Within B3LYP, SbBN2 (space group C2/m) (+2.4% biaxial strain in the (100) plane) is found to have a theoretical electronic band gap of 1.21 eV.

In experiments on CdSe (F-43m), the band gap is 1.68 eV (zincblende, 298 K). zincblende cadmium(II) selenide was studied in GW (G0W0 from PBE), where its theoretical electronic band gap equals 1.27 eV.